Formula  System  Theory  Remark  log10(θ) at adsorption-desorption equilibrium for the intact molecule, 250 °C, reactions ignored
clean TiN (100) facet  bis(acetylacetonato)dioxomolybdenum adsorbed on a full inhibitor layer of aniline (bound by aniline → C6H6N* + ½ H2; 4.5 per nm²), 1.78 nm² cell, gas at 10 Pa  transition-state theory on rev-vdW-DF2//r2SCAN+rVV10  not checked against measurements; its electronic state is in doubt; with estimated vibrations  -9.9
a-SiO2 with a surface OH coverage of 4.1 per nm²  bis(N,N'-diisopropylacetamidinato)cobalt adsorbed on a full inhibitor layer of (dimethylamino)trimethylsilane (bound by SiMe3(NMe2) + H* → SiC3H9* + C2H7N; 2.8 per nm²), less one molecule per cell,, 1.45 nm² cell, gas at 10 Pa  transition-state theory on ωB97M-V//r2SCAN+rVV10  not checked against measurements; one patch of a glass that a learned potential made; the slab has a lower form; with estimated vibrations  -8.0
Ru(0001) (clean surface)  RuO4 adsorbed on a full inhibitor layer of (dimethylamino)dimethyl(octyl)silane (bound by SiMe2(nOct)(NMe2) → SiC12H28N* + ½ H2; 1.9 per nm²), 1.57 nm² cell, gas at 10 Pa  transition-state theory on r2SCAN+rVV10  not checked against measurements; the adsorbed precursor is ionized, so this holds only at about one per cell; the inhibitors move aside, over an unknown barrier; with estimated vibrations  -0.9
bare amorphous HfO2 substrate  (cyclopentadienyl)tris(dimethylamido)hafnium adsorbed, 1.19 nm² cell, gas at 10 Pa  transition-state theory on optB88-vdW//r2SCAN+rVV10  not checked against measurements; crowded by its periodic images; one patch of a glass that a learned potential made  0.0
amorphous Al2O3 bearing 7.2 fluorine atoms per square nanometer  bis(ethylcyclopentadienyl)ruthenium adsorbed, 1.11 nm² cell, gas at 10 Pa  transition-state theory on rev-vdW-DF2//r2SCAN+rVV10  not checked against measurements; one patch of a glass that a learned potential made; the slab has a lower form  -3.6
H-covered Si0.5Ge0.5(100)-(2×1) in which both atoms of every dimer carry one H each  tetrakis(ethylmethylamido)hafnium adsorbed, 1.22 nm² cell, gas at 10 Pa  transition-state theory on r2SCAN+rVV10  not checked against measurements; crowded by its periodic images; one random arrangement of the alloy  -8.2
W(110) (clean surface)  H2O adsorbed on a full inhibitor layer of (diethylamino)trimethylsilane (bound by SiMe3(NEt2) → SiC7H18N* + ½ H2; 2.0 per nm²), 1.48 nm² cell, gas at 10 Pa  transition-state theory on rev-vdW-DF2//r2SCAN+rVV10  r2SCAN+rVV10 missed its lab check on layers' densities and losses  -9.8
hydroxylated m-ZrO2(-111) slab carrying 4.5 bridging OH per nm²  (benzene)(1,3-cyclohexadiene)ruthenium adsorbed, 1.33 nm² cell, gas at 10 Pa  transition-state theory on optB88-vdW//r2SCAN+rVV10  not checked against measurements  -5.2
AlN(0001), with NH2 on three in four of the top Al atoms and NH3 on the rest, carrying the product of N-H* + Ru(EtCp)(NC4H4) → N-Ru(EtCp)* + pyrrole  H2 adsorbed, 1.00 nm² cell, gas at 10 Pa  transition-state theory on rev-vdW-DF2//r2SCAN+rVV10  not checked against measurements; the polar slab has an unscreened field; the precursor's own reaction is doubtful  -7.4
amorphous Si3N4 with 4.3 NH2 and 4.3 NH per 100 Å² of surface  bis(hexafluoroacetylacetonato)copper adsorbed, 2.33 nm² cell, gas at 10 Pa  transition-state theory on optB88-vdW//r2SCAN+rVV10  not checked against measurements; a lower, reacted state exists; one patch of a glass that a learned potential made; the slab has a lower form  0.0
Cu(111) (clean surface)  (2,4-dimethylpentadienyl)(ethylcyclopentadienyl)ruthenium adsorbed on a full inhibitor layer of acetylacetone (enol) (bound by Hacac → C5H7O2* + ½ H2; 2.7 per nm²), less one molecule per cell,, 1.48 nm² cell, gas at 10 Pa  transition-state theory on r2SCAN+rVV10  not checked against measurements; with estimated vibrations  -4.8
wurtzite CoO(0001) with 5.7 bridging OH per nm² (a model of cobalt's native oxide), carrying the product of MoOF4 → MoOF3* + F*  H2 adsorbed, 1.40 nm² cell, gas at 10 Pa  transition-state theory on r2SCAN+rVV10  not checked against measurements; the precursor's own reaction is doubtful  -7.6